{"formula": "GeSi", "sg": "No. 119", "xc": "MACE-MPA-0 (machine-learned potential)", "volume [Å³/atom]": 22}
{"formula": "LaBiAl2O6 (lanthanum bismuth aluminum oxide)", "sg": "No. 121", "xc": "r²SCAN", "volume [Å³/atom]": 11}